Computed values

Formula, Symmetry, Case, Method, Remark, Result, measured
Bi2TeS5, P2_1/m, -, DFT-HSE06, -, calculated lowest direct bandgap 2.27 eV, -
Zn2TeSe, R3m, -, G0W0 with spin-orbit coupling, -, calculated bandgap energy 1.63 eV, "ZnSe0.5Te0.5 (alloy, F-43m): band gap 2.12 eV"
La8Ag7CuO16, P-1, -, r²SCANh, -, volume per atom 19.2 Å³ per atom, -
Sc4ZnS2, Cmcm, species: O2, DFT-r2SCAN, -, energy release (−ΔE) on reactive uptake of O2 13.17 eV per molecule; relative mass taken up as O2 in the first step 1.8 %, -
NaAg7Cr8Zr8S32, Fmm2, -, DFT-r2SCAN, -, net spin moment 0.00 μB/atom, -
La2RhGe3(10-11) slab, P6/mmm, -, DFT-r2SCAN, -, E_vac − E_F 3.07 eV, -
Ag24Mg7TiF48, P-1, -, DFT-r2SCAN, the magnetic order is undecided, net spin moment 0.07 μB/atom, -
A15 Nb3Au, -, -, r²SCAN+rVV10, -, mass per unit volume 11.22 g/cm3; energy relative to the most stable decomposition products 4 meV atom⁻¹; cohesive energy (E_coh) 6.16 eV/atom; electronic density of states at the Fermi level N(E_F) 1.42 per eV per atom, -
La6CoPb2(122) slab, Amm2, -, DFT-r2SCAN, -, surface energy per unit area 0.72 J/m², -
Zn5Al2S8, I-4m2, interstitial H, the study of a defect in DD-RSH-CAM (with r²SCAN's lattice and size correction), -, "DD-RSH-CAM acceptor transition level of the defect relative to the valence band maximum 2.77 eV; min(E_T − E_V, E_C − E_T) for the deepest defect level in DD-RSH-CAM 1.47 eV; depth of the hydrogen interstitial donor level below the conduction band edge, from DD-RSH-CAM 1.47 eV; ΔE_form(H_i, q = +1, E_F = E_VBM) from DD-RSH-CAM with a H2(g) reservoir -0.99 eV", -
Ag8Ga7SbO16, P1, -, r²SCANh, -, calculated bandgap energy 1.92 eV, -
NiS2O6F2, P-3, -, r²SCAN+U+rVV10, -, formation energy from the elements -1.63 eV/atom, -
DyCoSi2, Cmcm, "(100) surface, no spin", DFT-r2SCAN, -, surface energy per unit area 1.80 J/m², -
AgAl2, I4/mcm, (211) surface, DFT-r2SCAN, -, surface energy per unit area 0.77 J/m², -
ErMgPd, P-62m, -, DFT-r2SCAN, 4f moments left out, net spin moment 0.00 μB/atom, -
SrAs2, P2_1/m, -, r²SCANh, -, mass per unit volume 5.08 g/cm3; energy relative to the most stable decomposition products 33 meV atom⁻¹, -
Y12Bi3AsO28(11-1) slab, C2/m, -, DFT-r2SCAN, may be polar, surface energy per unit area 1.24 J/m², -
MoSi, P4/nmm, (103) surface, DFT-r2SCAN, -, surface energy per unit area 2.60 J/m², -
AgCuZrTe3, C2/m, -, "the study of doping limits (r²SCAN+rVV10, against HSE06's band edges)", -, E_CBM − E_pin for n-type doping 0.20 eV; p-type pinning energy relative to the VBM -0.17 eV; larger of the n-type and p-type doping limits 0.20 eV, -
SiTeS(100) slab, P2_1/c, -, r²SCAN+rVV10, -, surface energy per unit area 0.11 J/m², -
Sr4Cu2O7, P2_1/c, -, r²SCAN+U, -, bulk modulus 105 GPa, -
Mg2Sn2As3P, C2, interstitial Li (Li_i), r²SCAN+rVV10, -, volume occupied by a single inserted Li atom 17.1 Å³; net cell magnetic moment change ΔM for one added Li atom 0.00 Bohr magnetons, -
ScTi4N5, Immm, neutral N vacancy defect (Vac_N), r²SCAN with the RPA's correction, -, nitrogen vacancy energy E_vac with the random-phase approximation (RPA) correction 2.92 eV, -
InGa2As3, Cc, In-site Mg (Mg_In), "the study of a defect (r²SCAN+rVV10, against HSE06's band edges)", -, "ΔH_f of the defect at E_F = E_VBM + E_g/2 in its most favorable growth limit 0.35 eV; ΔH_f of the defect at E_F = E_VBM + E_g/2 on its energetically preferred site, in its most favorable growth limit 0.35 eV", -
Cu6Zn3Sn3Se4S8, Cm, -, DD-RSH-CAM with spin-orbit coupling, -, offset of the lowest direct gap above the band gap calculated with DD-RSH-CAM 0.00 eV, -
Na3CuI4, Pmn2_1, -, "derived from HSE06, and from the study of self-trapping (r²SCAN, with the carrier's self-interaction removed), with any spin-orbit correction", -, "calculated bandgap with any SOC correction, minus the depth of the hole polaron level 2.86 eV", -
Zr3Cu4Ge6, I4/mmm, interstitial F, DFT-r2SCAN, -, binding energy E_b of one inserted F atom 1.30 eV; volume occupied by a single inserted F atom 15.4 Å³; net cell magnetic moment change ΔM for one added F atom 0.00 Bohr magnetons, -
Ce3Mn4Si4, Immm, -, DFT-r2SCAN, the magnetic order is undecided, net spin moment 0.08 μB/atom, -
quaternary Heusler MnCoRhSn, -, -, the study of a magnetic slab (r²SCAN), -, surface enhancement of the magnetic moment of the most magnetic element 0.27 Bohr magnetons, -
Tl2GeSe3, P-1, -, DFT-HSE06, -, calculated lowest direct bandgap 1.96 eV; calculated band gap with SOC 1.70 eV, band gap 1.7 eV (triclinic)
SmGeO, R-3m, -, DFT-r2SCAN, -, formation energy from the elements -2.36 eV/atom, -
Er2SbCl2, P-3m1, -, r²SCAN+D4, -, bulk modulus 30 GPa, -